compound	space group	method	remark	alloy formation enthalpy from the P-1 parent compounds BiSbAs2O10 and BiSbP2O10 [meV/atom]
triclinic BiSbAsPO10	P1	BLYP	doubtful: it includes the strain energy of another functional's geometry	6.263